When Ga2CaS2Te2 (C2) is calculated with AK13, the calculated bandgap is 3.08 eV. When GaNbBr6 (R-3) is calculated with HSE06, the calculated bandgap is 1.21 eV. When chalcopyrite ZnGeSb2 (I-42d) (+3% biaxial strain in the (001) plane) is calculated with r²SCAN (remark: without LO-TO splitting), the highest optical phonon frequency at Γ is 218 1/cm. We ran r²SCAN on NbRb3SeTe3 (R3m) (biaxial ε_∥ = -1.2%, (0001) plane) and found that its lattice strain perpendicular to the (0001) planes is 0.956 %. When CdCu2SiSeTe3 (Cm) is calculated with PBEsol, the VRH shear modulus G is 23.54 GPa, the Hill Young's modulus E_H is 62.33 GPa, the ν (Hill average) is 0.324, the longitudinal sound velocity v_l (polycrystalline) is 3.929 km/s and the polycrystalline transverse sound velocity is 2.005 km/s. We ran PBEsol on ZnPInS4 (Imma) and found that its hole effective mass (harmonic mean over directions) is 0.679 m_e, its VRH shear modulus G is 30.32 GPa, its Hill Young's modulus E_H is 80.48 GPa, its ν (Hill average) is 0.327 and its longitudinal sound velocity v_l (polycrystalline) is 5.373 km/s. We ran r²SCAN on Mg2SiGeSe6 (R3) and found that its lowest optical-branch frequency at the BZ center (negative for an imaginary mode) is 94.80 1/cm. When TaB3 (C2/m) (fixed VB3 cell) is calculated with LDA, the density of states N(E) averaged over approximately E_F ± 0.2 eV is 0.090 states/eV per atom. We ran r²SCAN on C15 Cr2Ti and found that its calculated bandgap is 0.00 eV. When Ni2GaAl (Fm-3m) is calculated with r²SCAN, the density of states N(E) averaged over approximately E_F ± 0.2 eV is 0.410 states/eV per atom, the average band velocity magnitude at E_F is 7.364 10⁵ m/s, the direction-averaged Drude plasma frequency is 7.346 eV and the direction-averaged resistivity scaling figure of merit (ρ_0λ) is 7.202 10⁻¹⁶ Ω m². We ran PET-OMat-S (machine-learned potential) on Al3P2Sb (I-4m2) (biaxial ε_∥ = -1%, (001) plane) and found that its strain energy is 1.503 meV atom⁻¹ and its direction-averaged in-plane stress σ_ip (positive for tension) is -1.020 GPa. We ran r²SCAN on Mn2LaSb2 (P-3m1) and found that its cell volume per atom is 26.9 Å³ per atom. We ran PBEsol on SnHgCu2Se3Te (Cm) (biaxial ε_∥ = -0.5%, (010) plane) (remark: without LO-TO splitting) and found that its highest optical phonon frequency at Γ is 219 1/cm. When ordered MgS0.8Se0.2 (I4/mmm) is calculated with r²SCAN, the lowest optical-branch frequency at the BZ center (negative for an imaginary mode) is 83.24 1/cm, the average κ_L at 300 K is 7.644 W/m-K, the phonon thermal conductivity κ_ph in the plane normal to c at 300 K is 8.775 W/m-K and the κ_l,avg (300 K, no isotope scattering) is 7.827 W/m-K. We ran LAK on Au2Cs3Br (Immm) (remark: doubtful: it includes the strain energy of another functional's geometry) and found that its heat of formation is -1.17 eV per atom. We ran HSE06 on AlNiGe (F-43m) (remark: without LO-TO splitting) and found that its highest optical phonon frequency at Γ is 291 1/cm. We ran HISS on Cu3Ag2Ni (P2/m) and found that its calculated bandgap is 0.00 eV. When PdPtTa2 (Cmmm) is calculated with r²SCAN, the maximum distance from Pt to its first-shell neighbors is 2.850 Å. We ran PBEsol on ZnSb2 (I4122) and found that its cell volume per atom is 26.7 Å³ per atom. We ran r²SCAN on ordered Cu2SnSTe0.5Se1.5 (P1) and found that its calculated density is 5.536 g/cm3, its mean nearest-neighbour (NN) spacing is 2.377 Å, its lattice parameter a is 6.625 Å, its cell length b is 6.914 Å, its lattice constant c is 6.938 Å and its average distance between Se and its 4 nearest neighbours is 2.460 Å. We ran MACE-MPA-0 (machine-learned potential) on CuLuO2 (R-3m) (biaxial ε_∥ = +1%, (10-10) plane) and found that its cell volume per atom is 14.8 Å³ per atom. We ran PBEsol on TiCo2Nb (Fm-3m) and found that its elastic constant C12 is 174.4 GPa, its elastic constant C44 is 56.04 GPa, its highest spin moment of any atom is 1.117 μ_B, its ν (Hill average) is 0.401, its longitudinal sound velocity v_l (polycrystalline) is 5.533 km/s and its polycrystalline transverse sound velocity is 2.246 km/s. We ran SevenNet-l3i5 (machine-learned potential) on Tb2B (R-3m) (remark: doubtful: it relaxed to a cell whose proportions differ from the given one's by over 8%) and found that its heat of formation is 0.05 eV per atom. When InGeSb2 (R-3m) is calculated with r²SCAN, the cell volume per atom is 26.1 Å³ per atom.